{"compound": "Sc₄Pd₁₅Sn", "space_group": "P4/mmm, tetragonal", "method": "r²SCAN", "colour parameter L*": 81, "colour parameter a*": -2, "CIELAB b*": -8, "chroma C*": 8}
{"compound": "MgTi23O40", "space_group": "Cm", "method": "r²SCAN+U", "cell volume per atom [Å³ per atom]": 11.8}
{"compound": "Mn2PtAl", "space_group": "I-4m2", "method": "r²SCAN", "remark": "metallic, and in good metals electrons carry most of the heat", "B/G": 1.97, "longitudinal sound velocity [km/s]": 4.85, "vt [km/s]": 2.67, "average sound velocity [km/s]": 2.97, "Debye temp. [K]": 364, "minimum lattice thermal conductivity [W m⁻¹ K⁻¹]": 0.96}
{"compound": "Ag₂CuBr₂Cl", "space_group": "Cmc2₁, orthorhombic", "method": "r²SCAN+rVV10", "density of states effective mass for electrons [m_e]": 0.34, "NC (300 K) [cm^-3]": 4.9e+18, "energy distance from the lowest conduction band to the next [eV]": 1.85, "hole effective mass mh* [m_e]": 4.0, "hole density-of-states effective mass [m_e]": 6.8, "hole effective density of states (Nv) at 300 K [cm^-3]": 4.4e+20}
{"compound": "NiPt2F8", "space_group": "C2/m", "method": "HSE", "theoretical lowest direct bandgap [eV]": 2.92}
{"compound": "W₂MoMn₅B₂", "space_group": "P4/mbm, tetragonal", "method": "r²SCAN", "Fermi-level density of states g(EF) in the presence of SOC [per eV per atom]": 0.59}
{"compound": "Hf6PdGe2", "space_group": "P-62m", "method": "r²SCAN", "interband ε2 at 3 eV": 15, "interband ε2 at 5 eV": 9.4}
{"compound": "TiIr₆Zn₅", "space_group": "Cmmm, orthorhombic", "method": "r²SCAN", "Bader partial charge averaged over Ti sites [e]": 1.65, "Bader partial charge averaged over Ir sites [e]": -0.77, "Bader partial charge averaged over Zn sites [e]": 0.59}
{"compound": "Ba₂MnSe₃", "space_group": "Cmcm, orthorhombic", "method": "r²SCAN+rVV10 shifted to the HSE06 gap", "refractive index extrapolated to infinite wavelength": 2.27, "high-frequency dielectric constant ε∞": 5.13, "index of refraction at 589 nm": 2.41, "optical birefringence (λ → ∞)": 0.071, "Δn at 589 nm": 0.099, "absorption threshold for vertical transitions at α = 1 μm⁻¹ [eV]": 3.02}
{"compound": "MnAu₄", "space_group": "I4/mmm, tetragonal", "method": "r²SCAN", "theoretical E_gap [eV]": 0.00}
{"compound": "NbNi6Zn", "space_group": "P4/mmm", "method": "r²SCAN", "unscreened Drude ħω_p [eV]": 2.71, "minimum principal-axis bare plasma energy ħω_p,min [eV]": 2.25, "first (lowest) plasmon energy [eV]": 13.26, "−Re(ε)/Im(ε) at a wavelength of 633 nm": 0.34, "opaque-surface solar absorptance α_sol [%]": 35, "daylight transmission at 10 nm thickness [%]": 14}
{"compound": "ordered Rb₀.₂Na₀.₈Br", "space_group": "C2/m, monoclinic", "method": "r²SCAN+rVV10", "formation energy from the elements [eV per atom]": -1.81}
{"compound": "Li2Sn(OH)6·2H2O", "space_group": "P21/c", "method": "r²SCAN", "5s-projected electron count per Sn site in the occupied bands": 0.7, "band center ε_5s − E_VBM of occupied Sn states [eV]": -6.25, "5p-projected electron count per Sn site in the occupied bands": 1.0, "band center ε_5p − E_VBM of occupied Sn states [eV]": -3.63, "2p-projected electron count per O site in the occupied bands": 5.1, "band center ε_2p − E_VBM of occupied O states [eV]": -2.26}
{"compound": "Ba₄AuSe₃", "space_group": "Pm3̄m, cubic", "method": "HSE", "theoretical E_gap [eV]": 0.00}
{"compound": "zinc tantalate (ZnTa₂O₆)", "space_group": "P321, trigonal", "method": "r²SCAN", "formation energy from the elements [eV per atom]": -2.78}
{"compound": "Tl₃SCl", "space_group": "C2/m, monoclinic", "method": "r²SCAN+rVV10", "b-axis electron effective mass [m_e]": 0.35, "electron mass 16° off the c-axis [m_e]": 0.36, "electron effective mass m* along a direction tilted 16° from the reciprocal axis a* [m_e]": 0.64}